Task: estimate the WC result for Sr$_2$MgZn (space group R3m).
Answer: density of states within about 0.2 eV of the Fermi level 0.966 states/eV per atom and mean Fermi velocity 3.732 10⁵ m/s

Task: estimate the HSE06 result for La$_5$ZrZn$_6$Sn$_6$ (space group P3) (far configuration).
Answer: density of states within about 0.4 eV of the Fermi level 0.288 states/eV per atom

Q: What does PBEsol give for Ga substituting for Ni in Ti2Ni (space group Fd-3m) (1 in 8)?
A: The density of states within about 0.4 eV of the Fermi level is 1.397 states/eV per atom.

Task: estimate the PBEsol result for the neutral Sn vacancy in BaAgAuSnSe$_4$ (space group C2) (32-atom simulation cell, with respect to the elemental phases).
Answer: defect formation energy 3.5 eV

Q: What does r2SCAN+rVV10 give for a P-on-Se substitution (site 3 of 3) in Hf$_3$Sn$_2$S$_7$Se$_3$ (space group P3m1) (1-in-9 replacement) (remark: doubtful: the moment doesn't fit the electron count, so bands are partly filled on this k-mesh)?
A: The net spin moment of the cell is 0.750 μB and the largest spin moment on one atom is 0.171 μB.

Q: What does mBEEF give for Ca2CdCuO4 (space group Cmmm) (remark: doubtful: it includes the strain energy of another functional's geometry)?
A: The energy of mixing from CaCuO2 and CaCdO2 in the P4/mmm structure is -5.767 meV/atom.

Q: What does r2SCAN give for the neutral Ca vacancy (7-fold site) in Ca$_5$Al$_4$ (space group C2/m) (36-atom cell, Al-rich growth conditions)?
A: The defect formation energy is 2.1 eV.

Task: estimate the PBEsol result for LaSn(0 0 1) surface (space group Cmcm) (11.0-Å-thick slab).
Answer: work function 3.3 eV

Q: What does PBEsol give for Sc$_2$Co$_2$Zn (space group Immm)?
A: The volume is 15 Å³ per atom.

Q: What does r2SCAN give for Lu substituting for Y in YCo2Ga2 (space group I4/mmm) (1 in 5)?
A: The density of states within about 0.4 eV of the Fermi level is 0.593 states/eV per atom.

Q: What does PET-MAD-S 1.6 (machine-learned potential) give for PtCu$_3$Zn (space group C2/m)?
A: The lowest optical phonon at the zone centre (negative if imaginary) is 60.62 cm⁻¹.

Q: What does HSE06 give for a S-on-As substitution (site 2 of 5) in Ga$_4$Al$_2$As$_5$Sb (space group P1) (1-in-10 replacement)?
A: The theoretical widest gap near the Fermi level is 0.934 eV and the theoretical gap between filled and empty levels is 0.000 eV.